First-principles data

dried amorphous SiO2, with strained, exposed Si and 1.4 free OH per nm², reaction O-H* + SiH3(NiPr2) → O-SiH3* + HNiPr2 (first ligand exchange), 1.45 nm² cell by HSE06-D3(BJ)//r2SCAN+rVV10 with a ωB97M-V cluster correction (remark: r2SCAN+rVV10 missed its lab check on barriers; one patch of a glass that a learned potential made) => ΔE‡ relative to separated reactants -0.65 eV, transition-state energy relative to the adsorbed products 0.93 eV, overall energy barrier including desorption (largest rise from any state to a subsequent one) 0.72 eV
amorphous SnO2, reaction Sn-O + CH3OH → Sn-OCH3 + H-O of one molecule with one Sn-O bond, at one 1.93 Å bond picked for a low transition state, with the attacked Sn bonded to 5 O, and the leaving O to 2 Sn at an angle of 141° to the bond by PBE0-D3(BJ) on r2SCAN+rVV10 geometries (remark: barely checked against measurements; a learned potential made the glass; other bonds change too; probably about 0.2 eV too low, to judge by coupled cluster on molecules; the search is unsure in glasses with a metal; the attacked bond doesn't fully break) => ETS (vs. free gas + empty glass) 1.18 eV, reaction barrier measured from the molecule's most stable state beside the bond 0.62 eV
amorphous SiO2 with one OH group to six Si (modelled as Si36O75H6), reaction Si-OH + HBr → Si-Br + H2O of one molecule with one Si-OH bond, at one 1.61 Å bond picked as typical, with the attacked Si bonded to 4 O, and the leaving O to 1 H and 1 Si at an angle of 120° to the bond by rev-vdW-DF2 on r2SCAN+rVV10 geometries (remark: barely checked against measurements; the glass is a bond-switching model; probably about 0.2 eV too low, to judge by coupled cluster on molecules; leaves out any barrier to the bond's final parting) => ETS (vs. free gas + empty glass) 0.92 eV, reaction barrier measured from the molecule's most stable state beside the bond 0.12 eV
amorphous La2Si2O7, reaction La-O + NH3 → La-NH2 + H-O of one molecule with one La-O bond, lowest found in a search over such bonds by rev-vdW-DF2 on r2SCAN+rVV10 geometries (remark: barely checked against measurements; a learned potential made the glass; probably about 0.2 eV too low, to judge by coupled cluster on molecules; the search is unsure in glasses with a metal; the attacked bond doesn't fully break) => ETS (vs. free gas + empty glass) 0.04 eV
porous organosilicate glass (SiCOH) with two methyl groups to three Si (modelled as Si27C18O45H54), reaction Si-CH3 + HBr → Si-Br + CH4 of one molecule with one Si-CH3 bond, at one 1.84 Å bond picked as typical, with the attacked Si bonded to 3 O and 1 C, and the leaving C to 3 H and 1 Si at angles of 110°, 110° and 112° to the bond by r2SCAN+rVV10 (remark: barely checked against measurements; the glass is a bond-switching model; probably about 0.2 eV too low, to judge by coupled cluster on molecules) => ETS (vs. free gas + empty glass) 1.60 eV, reaction barrier measured from the molecule's most stable state beside the bond 1.93 eV
amorphous SiOCN containing 11 atomic percent hydrogen (modeled as Si40O40N18C10H14), reaction Si-O + HBr → Si-Br + H-O of one molecule with one Si-O bond, mean over 3 typical bonds by r2SCAN on r2SCAN+rVV10 geometries (remark: barely checked against measurements; the glass is a bond-switching model; probably about 0.2 eV too low, to judge by coupled cluster on molecules; many such bonds gave no path; at some sites the attacked bond doesn't fully break; at some sites the search may have missed a lower form; at some sites a higher saddle may lie on the way) => ETS (vs. free gas + empty glass) 2.48 eV, reaction barrier measured from the molecule's most stable state beside the bond 2.18 eV
bare Ge(100), with buckled dimers (p(2×2)), reaction Ti(NMe2)4 → Ti(NMe2)3* + NMe2* (dissociative adsorption), 1.28 nm² cell by RPBE//r2SCAN+rVV10 (remark: r2SCAN+rVV10 missed its lab check on barriers; a higher saddle may lie on the way; the saddle covers only a later part of the step) => apparent activation energy (TS relative to the separated reactants) 0.69 eV
LaAlO3 with an amorphous structure, reaction Al-O + NH3 → Al-NH2 + H-O of one molecule with one Al-O bond, at one 1.79 Å bond picked as typical, with the attacked Al bonded to 4 O, and the leaving O to 2 Al and 1 La at angles of 93° and 126° to the bond by PBE0-D3(BJ) on r2SCAN+rVV10 geometries (remark: barely checked against measurements; a learned potential made the glass; other bonds change too; probably about 0.2 eV too low, to judge by coupled cluster on molecules; the search is unsure in glasses with a metal; the attacked bond doesn't fully break; includes a lasting rearrangement of the glass) => ETS (vs. free gas + empty glass) 2.20 eV
silicon (100)-(2×1) with a single fluorine on each dimer atom, etch step (*Si)SiF3 + Cl(g) → *Si• + SiClF3(g) (Cl• breaking the last Si-Si back bond; once the site has reacted with 2 F2), 1.18 nm² cell by rev-vdW-DF2//r2SCAN+rVV10 (remark: r2SCAN+rVV10 missed its lab check on barriers; a barrierless path may exist; semilocal DFT tends to lower or remove radicals' barriers; without the halogen atom's spin-orbit coupling) => energy of the transition state relative to the isolated reactants -0.16 eV
hydroxylated monoclinic HfO2(-111), with 2.3 terminal OH and 2.3 bridging OH per nm², reaction Cr(CO)6 → Cr(CO)5* + CO (neutral ligand's displacement), 1.31 nm² cell by ωB97M-V//r2SCAN+rVV10 (remark: not checked against measurements; the barrier may be largely the molecule's release from another site) => apparent activation energy (TS relative to the separated reactants) 0.53 eV, barrier for the back reaction of the adsorbed products 1.15 eV
ZrO2 with an amorphous structure, reaction Zr-O + H2S → Zr-SH + H-O of one molecule with one Zr-O bond, lowest found in a search over such bonds by r2SCAN on r2SCAN+rVV10 geometries (remark: barely checked against measurements; a learned potential made the glass; probably about 0.2 eV too low, to judge by coupled cluster on molecules; the search is unsure in glasses with a metal; the molecule may have easier ways to react; the attacked bond doesn't fully break) => ETS (vs. free gas + empty glass) 1.50 eV
Nb2O5 with an amorphous structure, reaction Nb-O + H2 → Nb-H + H-O of one molecule with one Nb-O bond, at one 2 Å bond picked as typical, with the attacked Nb bonded to 6 O, and the leaving O to 2 Nb at an angle of 163° to the bond by PBE0-D3(BJ) on r2SCAN+rVV10 geometries (remark: barely checked against measurements; a learned potential made the glass; probably about 0.2 eV too low, to judge by coupled cluster on molecules; the search is unsure in glasses with a metal; reducing the cations instead may be far more favourable; the attacked bond doesn't fully break; a higher saddle may lie on the way) => ETS (vs. free gas + empty glass) 1.70 eV, reaction barrier measured from the molecule's most stable state beside the bond 1.29 eV
amorphous InGaZnO4, reaction Ga-O + NH3 → Ga-NH2 + H-O of one molecule with one Ga-O bond, at one 1.84 Å bond picked as typical, with the attacked Ga bonded to 4 O, and the leaving O to 2 Ga and 1 Zn at angles of 118° and 122° to the bond by r2SCAN on r2SCAN+rVV10 geometries (remark: barely checked against measurements; a learned potential made the glass; other bonds change too; probably about 0.2 eV too low, to judge by coupled cluster on molecules; the search is unsure in glasses with a metal; the attacked bond doesn't fully break) => ETS (vs. free gas + empty glass) 2.43 eV
wurtzite-phase ZnO(0001) ALD starting surface with 5.6 bridging hydroxyls (OH) per nm², reaction OH* + N2H4 → NHNH2* + H2O (surface group's replacement), 1.08 nm² cell by RPBE//r2SCAN+rVV10 (remark: not checked against measurements; the polar slab has an unscreened field; the product isn't quite the equation's) => apparent activation energy (TS relative to the separated reactants) -0.54 eV, barrier for the back reaction of the adsorbed products 0.07 eV
amorphous Si3N4 with 4.3 NH2 and 4.3 NH per nm², etch step (*N)2(*NH)Si(NH2) + HF(g) + NH3(g) → (*N)(*NH)SiF(NH2) + *NH + NH3(g) (HF breaking the Si-N back bond (to *N), with NH3 as the proton's relay), at the Si that starts bonded to N at 1.71, N at 1.71, N at 1.81 and N at 1.85 Å, whose 1.81 Å bond breaks, 1.16 nm² cell by HSE06-D3(BJ)//r2SCAN+rVV10 (remark: r2SCAN+rVV10 missed its lab check on barriers; a lower path may exist; its edge-sharing tetrahedra may be unusually reactive; one patch of a glass that a learned potential made; one site of one small amorphous model; the surface is metastable, as it has a lower form) => E(TS) − E(separated reactants) 0.53 eV, transition-state energy relative to the adsorbed products 1.06 eV
amorphous GeO2, reaction Ge-O + HBr → Ge-Br + H-O of one molecule with one Ge-O bond, at one 1.75 Å bond picked for a low transition state, with the attacked Ge bonded to 4 O, and the leaving O to 2 Ge at an angle of 127° to the bond by r2SCAN on r2SCAN+rVV10 geometries (remark: barely checked against measurements; a learned potential made the glass; probably about 0.2 eV too low, to judge by coupled cluster on molecules; the highest of 2 saddles) => ETS (vs. free gas + empty glass) 0.21 eV, reaction barrier measured from the molecule's most stable state beside the bond 0.46 eV
hydroxylated α-Al2O3(0001) with 15.3 bridging OH/nm², reaction O-H* + Mn(EtCp)2 → O-Mn(EtCp)* + EtCpH (first ligand exchange), 1.37 nm² cell by r2SCAN+rVV10 (remark: this method missed its lab check on barriers; crowded by its periodic images; the gas's spin state is unsure) => apparent activation energy (TS relative to the separated reactants) -0.51 eV
hydrogenated amorphous silicon carbide (SiC:H) with 42% H (modelled as Si40C44H60), reaction Si-Si + H2S → Si-SH + H-Si of one molecule with one Si-Si bond, at one 2.39 Å bond picked for a low product, with the attacked Si bonded to 2 C and 2 Si, and the leaving Si to 1 H, 2 C and 1 Si at angles of 98°, 116° and 116° to the bond by r2SCAN on r2SCAN+rVV10 geometries (remark: barely checked against measurements; the glass is a bond-switching model; other bonds change too; probably about 0.2 eV too low, to judge by coupled cluster on molecules) => ETS (vs. free gas + empty glass) 2.27 eV, reaction barrier measured from the molecule's most stable state beside the bond 1.62 eV
OSG (SiCOH) with one methyl group per Si atom (modeled as Si22C22O33H66), reaction Si-CH3 + HBr → Si-Br + CH4 of one molecule with one Si-CH3 bond, lowest found in a search over such bonds by rev-vdW-DF2 on r2SCAN+rVV10 geometries (remark: barely checked against measurements; the glass is a bond-switching model; probably about 0.2 eV too low, to judge by coupled cluster on molecules) => ETS (vs. free gas + empty glass) 1.00 eV
HfSiO4 with an amorphous structure, reaction Si-O + HBr → Si-Br + H-O of one molecule with one Si-O bond, at one 1.62 Å bond picked as typical, with the attacked Si bonded to 4 O, and the leaving O to 2 Si at an angle of 138° to the bond by r2SCAN on r2SCAN+rVV10 geometries (remark: barely checked against measurements; a learned potential made the glass; probably about 0.2 eV too low, to judge by coupled cluster on molecules; the search is unsure in glasses with a metal) => ETS (vs. free gas + empty glass) 2.46 eV, reaction barrier measured from the molecule's most stable state beside the bond 1.88 eV
borosilicate glass (Si30B8O72 model, Si:B = 15:4), reaction Si-O + NH3 → Si-NH2 + H-O of one molecule with one Si-O bond, at one 1.61 Å bond picked as typical, with the attacked Si bonded to 4 O, and the leaving O to 2 Si at an angle of 153° to the bond by r2SCAN on r2SCAN+rVV10 geometries (remark: barely checked against measurements; the glass is a bond-switching model; probably about 0.2 eV too low, to judge by coupled cluster on molecules) => ETS (vs. free gas + empty glass) 1.82 eV
borophosphosilicate glass with three B and two P to 14 Si (modelled as Si28B6P4O75), reaction B-O + HBr → B-Br + H-O of one molecule with one B-O bond, at one 1.35 Å bond picked as typical, with the attacked B bonded to 3 O, and the leaving O to 1 B and 1 Si at an angle of 142° to the bond by r2SCAN+rVV10 (remark: barely checked against measurements; the glass is a bond-switching model; probably about 0.2 eV too low, to judge by coupled cluster on molecules; the highest of 2 saddles) => ETS (vs. free gas + empty glass) 1.51 eV, reaction barrier measured from the molecule's most stable state beside the bond 1.59 eV
amorphous GeSe2, reaction Ge-Se + HCl → Ge-Cl + H-Se of one molecule with one Ge-Se bond, at one 2.38 Å bond picked as typical, with the attacked Ge bonded to 4 Se, and the leaving Se to 2 Ge at an angle of 80° to the bond by PBE0-D3(BJ) on r2SCAN+rVV10 geometries (remark: barely checked against measurements; a learned potential made the glass; probably about 0.2 eV too low, to judge by coupled cluster on molecules; the highest of 2 saddles) => ETS (vs. free gas + empty glass) 0.86 eV, reaction barrier measured from the molecule's most stable state beside the bond 1.32 eV
amorphous Hf2Si2O5N2, reaction Si-O + HCl → Si-Cl + H-O of one molecule with one Si-O bond, at one 1.67 Å bond picked as typical, with the attacked Si bonded to 2 O and 2 N, and the leaving O to 2 Si at an angle of 129° to the bond by r2SCAN on r2SCAN+rVV10 geometries (remark: barely checked against measurements; a learned potential made the glass; other bonds change too; probably about 0.2 eV too low, to judge by coupled cluster on molecules; the search is unsure in glasses with a metal; the highest of 2 saddles) => ETS (vs. free gas + empty glass) 2.02 eV, reaction barrier measured from the molecule's most stable state beside the bond 0.18 eV